Task: estimate the r2SCAN result for RbCaSb in #129.
Answer: density-of-states mass of the electrons 0.94 mₑ, electron mass in the lightest direction 0.44 mₑ, electron mass in the heaviest direction 0.68 mₑ, electrons' distance to the next band at their edge 0.54 eV, density-of-states mass of the holes 11.77 mₑ and hole mass in the lightest direction 2.16 mₑ

Task: estimate the r2SCAN result for LiCuO in #67.
Answer: density-of-states mass of the electrons 0.944 mₑ, electron mass in the lightest direction 0.395 mₑ, electron mass in the heaviest direction 1.046 mₑ, electrons' distance to the next band at their edge 0.76 eV, density-of-states mass of the holes 1.01 mₑ and hole mass in the lightest direction 0.455 mₑ

Q: What does r2SCAN give for calcium orthostannate (Ca2SnO4) in #55?
A: The density-of-states mass of the electrons is 0.394 mₑ, the electron mass in the lightest direction is 0.328 mₑ, the electron mass in the heaviest direction is 0.464 mₑ, the electrons' distance to the next band at their edge is 1.55 eV, the density-of-states mass of the holes is 7.238 mₑ and the hole mass in the lightest direction is 2.162 mₑ.

Q: What does r2SCAN+rVV10 give for Tl2IBr in Pmma?
A: The density-of-states mass of the electrons is 0.70 mₑ, the electron mass in the lightest direction is 0.29 mₑ, the electron mass in the heaviest direction is 0.87 mₑ, the electrons' distance to the next band at their edge is 0.53 eV, the density-of-states mass of the holes is 1.77 mₑ and the hole mass in the lightest direction is 0.34 mₑ.

Q: What does r2SCAN give for TeSe5 in #5?
A: The density-of-states mass of the electrons is 0.20 mₑ, the electron mass in the lightest direction is 0.10 mₑ, the electron mass in the heaviest direction is 0.18 mₑ, the electrons' distance to the next band at their edge is 1.59 eV, the density-of-states mass of the holes is 1.46 mₑ and the hole mass in the lightest direction is 0.20 mₑ.

Q: What does r2SCAN give for Cd5Se4I2 in #115?
A: The density-of-states mass of the electrons is 0.17 mₑ, the electron mass in the lightest direction is 0.16 mₑ, the electron mass in the heaviest direction is 0.22 mₑ, the electrons' distance to the next band at their edge is 1.30 eV, the density-of-states mass of the holes is 2.29 mₑ and the hole mass in the lightest direction is 1.06 mₑ.

Q: What does r2SCAN+rVV10 give for Cs2Sn2O3 in I213?
A: The density-of-states mass of the electrons is 1.79 mₑ, the electron mass in the lightest direction is 0.97 mₑ, the electron mass in the heaviest direction is 0.97 mₑ, the electrons' distance to the next band at their edge is 0.10 eV, the density-of-states mass of the holes is 0.35 mₑ and the hole mass in the lightest direction is 0.37 mₑ.

Q: What does r2SCAN give for sodium gallate (NaGaO2) in #33?
A: The density-of-states mass of the electrons is 0.37 mₑ, the electron mass in the lightest direction is 0.36 mₑ, the electron mass in the heaviest direction is 0.39 mₑ, the electrons' distance to the next band at their edge is 3.74 eV, the density-of-states mass of the holes is 4.59 mₑ and the hole mass in the lightest direction is 1.89 mₑ.

Q: What does r2SCAN+rVV10 give for KAu2Bi in #129?
A: The density-of-states mass of the electrons is 0.22 mₑ, the electron mass in the lightest direction is 0.11 mₑ, the electron mass in the heaviest direction is 0.86 mₑ, the electrons' distance to the next band at their edge is 1.14 eV, the density-of-states mass of the holes is 3.17 mₑ and the hole mass in the lightest direction is 0.76 mₑ.

Q: What does r2SCAN give for Sr5Ca3Si4 in #6?
A: The density-of-states mass of the electrons is 0.36 mₑ, the electron mass in the lightest direction is 0.13 mₑ, the electron mass in the heaviest direction is 0.69 mₑ, the electrons' distance to the next band at their edge is 0.82 eV, the density-of-states mass of the holes is 2.29 mₑ and the hole mass in the lightest direction is 0.64 mₑ.

Task: estimate the r2SCAN result for zinc-blende ZnS in F-43m.
Answer: density-of-states mass of the electrons 0.199 mₑ, electron mass in the lightest direction 0.205 mₑ, electron mass in the heaviest direction 0.205 mₑ, electrons' distance to the next band at their edge 4.16 eV, density-of-states mass of the holes 2.221 mₑ and hole mass in the lightest direction 0.757 mₑ
Experimentally, it has an electron mass of 0.34 m_e (zincblende, average mass at zone centre) and a hole mass of 0.59 m_e (zincblende, 300 K).

Task: estimate the r2SCAN+rVV10 result for BiTe2Br4 in #2.
Answer: density-of-states mass of the electrons 2.58 mₑ, electron mass in the lightest direction 1.13 mₑ, electron mass in the heaviest direction 21.12 mₑ, electrons' distance to the next band at their edge 1.13 eV, density-of-states mass of the holes 6.84 mₑ and hole mass in the lightest direction 2.53 mₑ

Task: estimate the r2SCAN result for alpha-SnO in P4/nmm.
Answer: density-of-states mass of the electrons 0.48 mₑ, electron mass in the lightest direction 0.22 mₑ, electron mass in the heaviest direction 0.43 mₑ, electrons' distance to the next band at their edge 0.00 eV, density-of-states mass of the holes 2.31 mₑ and hole mass in the lightest direction 0.75 mₑ

Task: estimate the r2SCAN+rVV10 result for KCdGeAs2 in P-1.
Answer: density-of-states mass of the electrons 0.63 mₑ, electron mass in the lightest direction 0.25 mₑ, electron mass in the heaviest direction 1.46 mₑ, electrons' distance to the next band at their edge 0.51 eV, density-of-states mass of the holes 2.42 mₑ and hole mass in the lightest direction 0.37 mₑ

Task: estimate the r2SCAN+rVV10 result for NaFeSe2 in C2/c.
Answer: density-of-states mass of the electrons 5.14 mₑ, electron mass in the lightest direction 3.08 mₑ, electron mass in the heaviest direction 8.02 mₑ, electrons' distance to the next band at their edge 0.08 eV, density-of-states mass of the holes 5.27 mₑ and hole mass in the lightest direction 0.80 mₑ

Task: estimate the r2SCAN result for GaAl4Sb5O20 in #65.
Answer: density-of-states mass of the electrons 0.31 mₑ, electron mass in the lightest direction 0.27 mₑ, electron mass in the heaviest direction 0.41 mₑ, electrons' distance to the next band at their edge 0.95 eV, density-of-states mass of the holes 1.47 mₑ and hole mass in the lightest direction 1.07 mₑ